DFT results

Formula & Case & Theory & Remark & Segregation energy from the film's middle (negative if favorable) [eV per Ta] \\
\hline
isolated slab with 6 metal-atom layers built from bulk ferroelectric Pca21 HfO$_2$ in the (001) orientation & polar axis c, 1×2 cell, with 2 × (OH⁻ added on the positive face and H⁺ added on the negative face), doped with 1 Ta for Hf and 1 N for O per 52 Å² cell, dopants in the outermost cation layer at the polarization's positive face & one-shot HSE06 on r2SCAN+rVV10 orbitals and geometries & the same calculation in r2SCAN+rVV10 missed its lab check; includes a lasting rearrangement of the host & -1.217 \\